formula  space group  case  functional  remark  result  measured
CaMnC  P4/nmm  -  r2SCAN+rVV10  -  average volume per atom 16.2 A^3/atom  -
Mg17Al11Si(001) surface  Cm  -  r2SCAN  -  r2SCAN molecular adsorption energy of NH3 -0.91 eV  -
HfMn3Pd12  P4/mmm  -  r2SCAN  -  mass per unit volume 11.13 g/cm3; decomposition energy (negative if stable) 4 meV/atom; atomization energy per atom 4.58 eV/atom; density of states at the Fermi level 0.62 per eV per atom  -
NdCu6In6  Immm  -  r2SCAN  -  mass per unit volume 8.76 g/cm3; decomposition energy (negative if stable) 6 meV/atom; density of states at the Fermi level 0.22 per eV per atom  -
orthorhombic HoRhO3(121) surface  -  -  r2SCAN  4f levels left out  ionisation energy 5.15 eV  -
Na3Mg2SbS6  C2/m  -  r2SCAN  -  formation energy -1.20 eV/atom  -
W3Ru5B2  P4/mbm  -  r2SCAN  -  magnetic moment 0.00 Bohr magnetons per atom  -
Hf4TiN5  R-3m  -  r2SCAN  -  mass per unit volume 12.35 g/cm3; decomposition energy (negative if stable) 43 meV/atom; atomization energy per atom 7.34 eV/atom; density of states at the Fermi level 0.33 per eV per atom  -
ZrMoP  P-62m  -  r2SCAN  -  formation energy -1.07 eV/atom  -
Li2Pb5Cl12  C2/m  -  r2SCAN+rVV10  -  formation energy -1.55 eV/atom  -
wurtzite-derived Mg2SbN3  -  -  r2SCAN  -  average volume per atom 13.5 A^3/atom  -
Mg2Te3O8  C2/c  -  DD-RSH-CAM with spin-orbit coupling  -  calculated energy band gap 6.09 eV  -
CaCuSn3(131) surface  Cmmm  -  RPBE  -  nitrogen adsorption energy calculated with the RPBE functional 0.80 eV  -
Rh18Zn11B8  P4/mbm  -  r2SCAN  −2.83 eV on another face  S adsorption energy (r2SCAN) -1.781 eV  -
MgZrCl6  P-31c  -  r2SCAN+rVV10  -  rigidity modulus 10 GPa; Young's modulus E 24 GPa  -
spinel cobalt manganite(001) surface  -  -  r2SCAN+U  -  ionisation energy 5.19 eV  -
MgAgSb  F-43m  (100) surface  RPBE  -  hydrogen adsorption energy calculated with the RPBE functional 0.17 eV; OOH adsorption energy (RPBE) 2.903 eV; energy of adsorption of H minus that of OOH using the Hammer–Hansen–Nørskov revised PBE (RPBE) functional -2.73 eV  -
CsGe26Te27  Fm-3m  spin-restricted  HSEsol  -  calculated energy band gap 0.00 eV  -
In2MoO6  P321  -  r2SCAN+U+rVV10  -  bulk elastic modulus 167 GPa  -
CuBC4N4  P-43m  -  r2SCAN+rVV10  -  bulk elastic modulus 71 GPa  -
CaNd5Mg3  P63/mcm  -  r2SCAN  4f moments left out  magnetic moment 0.00 Bohr magnetons per atom  -
Ag2GeTeS2  Imm2  -  an optimally tuned hybrid (PBE-based)  -  SR exact-exchange weight from optimal tuning 26.6 %; ⟨r²⟩ − ⟨r⟩² of the Wannier function used for tuning 2.12 Å²  -
NiGeSb  Pbca  -  r2SCAN  -  bulk elastic modulus 108 GPa  -
C2H6O2Se  C2/c  -  r2SCAN+rVV10  -  magnetic moment 0.00 Bohr magnetons per atom  -
Gd3Rh2Tl3(11-21) surface  P-62m  -  r2SCAN  -  γ_surf 0.92 J/m^2  -
Ba2Zn(PO4)2  C2/m  -  an optimally tuned hybrid (PBE-based)  -  SR exact-exchange weight from optimal tuning 35.0 %; ⟨r²⟩ − ⟨r⟩² of the Wannier function used for tuning 0.93 Å²  -
Ba3(AsO4)2  R-3m  -  r2SCAN+rVV10  -  mass per unit volume 5.67 g/cm3; decomposition energy (negative if stable) -184 meV/atom; atomization energy per atom 5.33 eV/atom  density = 5.6 g/cm³ (trigonal)
TiMoN2  P63/mmc  -  r2SCAN, harmonic  -  frequency of the lowest-lying optic mode at the Brillouin-zone centre (r²SCAN, imaginary taken as negative) 108 1/cm; ω_max(Γ) (r2SCAN, no LO-TO splitting) 566 1/cm; lowest r2SCAN phonon frequency at zone-boundary points q = G/2 (negative if imaginary) 65 1/cm; max. imag. phonon freq. (r2SCAN, listed as negative, 0 if none) 0 1/cm; maximum phonon energy ħω_max (r²SCAN) 566 1/cm; centre of gravity of the r²SCAN vibrational density of states 320 1/cm  -
Hf7WO16  P1  -  r2SCAN  -  magnetic moment 0.00 Bohr magnetons per atom  -
Fe2HfAl  Fm-3m  -  r2SCAN  -  maximum on-site magnetic moment 2.22 μ_B; magnetization 0.00 T; absolute spin polarisation at the Fermi level 0.00 %; energy advantage of parallel spin alignment over the best alternative arrangement -46 meV per magnetic atom  -
ZrMoSb4(20-1) surface  Cm  slab: large  RPBE  -  OH adsorption energy (RPBE) -0.64 eV  -
HgZn3Te4  Pmn21  -  the study of doping limits (r2SCAN+rVV10, against HSE06's band edges)  -  n-type Fermi-level pinning position below the conduction band edge 0.471 eV; lowest Fermi level attainable by p-type doping, referenced to the VBM -0.59 eV  -